Simulation summary

When an In atom (bonded to 5 O; 2.84 Å from the defect) at interstitial H (charge +1; as a hydroxyl; nearest metals Zn at 2.5 Å, Zn at 2.5 Å, In at 2.6 Å, In at 2.8 Å and In at 3.1 Å) in amorphous InGaZnO4 is calculated with r²SCAN (remark: such values missed their lab check, which had only other elements; a learned potential made the glass; includes a lasting rearrangement of the glass), the ¹¹⁵In quadrupolar coupling constant C_Q is 253 MHz and the EFG tensor asymmetry is 0.49.